| Crystal | Space group | Case | Method | Remark | Result |
|---|---|---|---|---|---|
| Al<sub>4</sub>As<sub>3</sub>InP<sub>2</sub> | #8 | - | SCAN+rVV10 | doubtful: it includes the strain energy of another functional's geometry | formation energy -0.57 eV per atom |
| Ag<sub>3</sub>Ba<sub>2</sub>CuO<sub>4</sub> | #12 | - | DFT (PBEsol) | - | calculated band gap 1.71 eV |
| BaSrF2 | R-3m | (11-20) surface, 11.0 Å film | HISS+SOC | - | work function 2.14 eV |
| SeSr<sub>6</sub>Te<sub>5</sub>(010) surface | #12 | 6.9 Å thick | GW (G₀W₀@PBEsol) | - | calculated smallest direct gap 2.505 eV |
| SeTeY<sub>2</sub>(110) surface | #99 | 11.6 Å thick | WC | - | work function 2.99 eV |
| cesium calcium bromide (CsCaBr<sub>3</sub>) | #63 | (100) surface plane, 8.6 Å thick | BLYP | - | surface energy 0.24 J/m² |
| Ba<sub>2</sub>Hf<sub>3</sub>O<sub>12</sub>Pb<sub>2</sub>Zr | #115 | - | DFT (PBEsol) | doubtful | hole mass (harmonic mean over directions) 1.582 m_e |
| MnNi<sub>2</sub>Zn | #225 | - | r2SCAN meta-GGA | - | net magnetic moment 1.25 μB per atom |
| CuAl2O4 | Fd-3m | N substituting for O, 1 in 16 | DFT (PBEsol) | - | density of states within about 0.4 eV of the Fermi level 0.477 states/eV per atom; spin polarisation near the Fermi level -57.85 %; net spin moment of the cell 4.883 μB; largest spin moment on one atom 0.693 μB |
| AuPt<sub>3</sub>(110) surface | #47 | 9.1 Å thick | r2SCAN meta-GGA | - | mean distance to the nearest neighbour 2.742 Å; distance between the film's outermost nuclei 7.273 Å; shortest distance between two atoms 2.714 Å |
| CaCdPd | #62 | V<sub>Ca</sub><sup>0</sup> center, supercell of 24 atoms | r2SCAN meta-GGA | - | mean outward shift of the defect site's first shell of neighbours -0.020 Å; largest shift of a host atom 0.110 Å |
| CdMgPd<sub>9</sub>Ta | #139 | - | optPBE-vdW | doubtful: it includes the strain energy of another functional's geometry | formation energy -0.43 eV per atom |
| CaIn<sub>2</sub>LaRh<sub>4</sub> | #187 | La<sub>In</sub><sup>0</sup> center, 32-atom host supercell, chemical potentials taken from the elemental phases | r2SCAN+SOC | doubtful: it includes the strain energy of another functional's geometry | formation energy -0.72 eV |
| Ga3N2P | P3m1 | (11-20) surface, 5.1 Å film | HSE06 hybrid DFT | doubtful: it includes the strain energy of another functional's geometry | surface energy 0.91 J/m² |
| Mg<sub>6</sub>NiO<sub>8</sub> | #225 | Ni<sub>Mg</sub><sup>0</sup> center, 30-atom host supercell, chemical potentials taken from the elemental phases | HSE06 hybrid DFT | doubtful: it includes the strain energy of another functional's geometry | formation energy 2.60 eV |
| AgCu | #166 | - | PET-OMat-S (machine-learned potential) | - | formation energy 0.09 eV per atom |
| magnesium copper gold oxide (Mg$_{8}$CuAuO$_{10}$) | P4/m | - | PBEsol+DMFT | - | largest lasting moment of a d shell in the paramagnet 0.000 μB; largest instantaneous moment of a d shell 0.062 μB; mass enhancement of the quasiparticles 1.000 |
| Cu<sub>3</sub>Zn | #139 | Li<sub>Zn</sub> center, site fraction 1/9 | r2SCAN meta-GGA | - | density of states within about 0.4 eV of the Fermi level 0.275 states/eV per atom |
| Rh<sub>2</sub>Sr | #194 | - | r2SCAN+SOC | doubtful: it includes the strain energy of another functional's geometry | formation energy -0.26 eV per atom |
| Ca<sub>3</sub>InN<sub>3</sub> | #176 | V<sub>Ca</sub><sup>0</sup> center, supercell of 28 atoms | r2SCAN meta-GGA | - | mean outward shift of the defect site's first shell of neighbours -0.542 Å; largest shift of a host atom 2.567 Å |
| CoHfMoTi | #216 | Fe<sub>Co</sub> center, site fraction 1/8 | BEEF-vdW | doubtful | net spin moment of the cell 2.677 μB |
| chalcopyrite magnesium germanium phosphide | - | As<sub>Ge</sub> center, site fraction 1/8 | HSE06 hybrid DFT | doubtful: it includes the strain energy of another functional's geometry | substitution energy 1.64 eV |
| O<sub>16</sub>Sn<sub>5</sub>Ti<sub>3</sub> | #5 | - | rigid-ion Morse (force field) | - | transverse speed of sound in a polycrystal 4.273 km/s; elastic Debye temperature 631.2 K |
| GaW<sub>3</sub> | #223 | Zn<sub>Ga</sub> center, site fraction 1/8 | SevenNet-0 (machine-learned potential) | - | substitution energy 0.60 eV |